crystal & symmetry & method & result \\
\hline
La(SeO3)2 & C2/c & r2SCAN & electrons per atom (filled shells, La 5d) 1.0; band centre from the Fermi level (filled shells, La 5d) -3.43 eV; electrons per atom (filled shells, La 4f) 0.2; band centre from the Fermi level (filled shells, La 4f) -2.21 eV; electrons per atom (filled shells, Se 4p) 2.0; band centre from the Fermi level (filled shells, Se 4p) -4.98 eV \\
Mg7Ag3 & C2/m & r2SCAN & electrons per atom (filled shells, Ag 4d) 9.9; band centre from the Fermi level (filled shells, Ag 4d) -5.46 eV \\